DFT results

With PET-OMat-S (machine-learned potential), we obtain for ordered Cs0.5Rb0.5Au (P4/mmm) a mean atomic volume of 39.3 Å³ per atom.